DFT results

| formula | functional | remark | segregation energy relative to the most stable site in bulk Rh (negative = favourable) [eV] |
|---|---|---|---|
| Ni migration along the Σ5 (210)[001] symmetric tilt grain boundary in fcc Rh | DFT (PBEsol) | the same calculation in r2SCAN missed its lab check | -0.25 |